DFT results

When AlSm₂Zn (space group P4/mmm) is calculated with PET-OMat-S (machine-learned potential), the elastic stiffness constant C44 is 45.27 GPa, the polycrystalline Poisson's ratio ν (Hill average) is 0.291, the longitudinal sound speed in the polycrystalline material is 3.684 km/s, the transverse elastic wave velocity in the polycrystal is 2.002 km/s and the Debye temperature from elastic constants is 228.8 K.